According to PBEsol, rock-salt NbC [Fm-3m] (+1% biaxial strain in the (001) plane) has a mean density of states in a window of roughly ±0.2 eV centred on EF of 0.367 states/eV per atom, a Fermi velocity averaged over the Fermi surface of 8.097 10⁵ m/s, a Drude plasma energy ħω_p averaged over directions of 7.468 eV, an ab-plane unscreened plasma frequency of 7.466 eV, a Drude plasma energy ħω_p along the c axis of 7.473 eV and a direction-averaged ρλ of 7.197 10⁻¹⁶ Ω m².
At the PBEsol+D3 level, defect chalcopyrite CdGa2Se4 [I-4] shows a hole effective mass (harmonic mean over directions) of 0.286 m0.
According to r2SCAN, ordered Sn0.5Si0.5O2 [I-4] (-2.4% strain applied along the [001] axis) has a calculated smallest valence-to-conduction band gap at the same k-point of 4.210 eV.
According to HSE06@PBE, BAlN2 [Pmc2_1] has a calculated E_gap of 5.5 eV.
According to PBEsol, TaWMo2 [P2/m] has an electrical resistivity at 300 K of 4 μΩ cm.
According to r2SCAN, TiAl [P2/m] has a density of 3.849 g/cm^3, a mean nearest-neighbour distance of 2.713 Å, an a of 4.566 Å, a b lattice parameter of 3.096 Å, a cell length c of 7.152 Å and a β (conventional cell) of 106.6 °. When TiAl (P4/mmm) is measured, the density is 3.8 g/cm³ (stoichiometric binary).
At the PET-OMAD-S (machine-learned potential) level, ordered GaAs0.75Sb0.25 [P3m1] shows a bulk modulus B of 58 GPa.
At the r2SCAN level, Heusler YCu2In [Fm-3m] shows a mean density of states in a window of roughly ±0.2 eV centred on EF of 0.313 states/eV per atom and a Fermi velocity averaged over the Fermi surface of 7.208 10⁵ m/s.
According to PBEsol, Zr3NbN4 [P4/mmm] has a mean density of states in a window of roughly ±0.2 eV centred on EF of 0.351 states/eV per atom.
At the PBEsol level, GaAlAs2 [P3m1] (at 2 GPa) (remark: doubtful) shows a lattice thermal conductivity in the c direction at 300 K of 26.80 W/m·K. In experiments on Al0.5Ga0.5As (alloy, F-43m) at ambient pressure, the thermal conductivity is 11 W/(m K) (alloy).
According to LDA, NaNCO [R3m] (at 7.5 GPa) has a hole effective mass (harmonic mean over directions) of 1.775 m0.
At the PET-MAD-S 1.6 (machine-learned potential) level, Y2ScInN4 [R-3m] shows an E_form of -1.5 eV per atom.